First-principles data

[hybrid DFT (HSE06)] Al7As5Sb2 (R3m), In substituting for Al (site 7 of 7), 1 in 21: computed HOMO-LUMO energy gap ΔEHL = 1.168 eV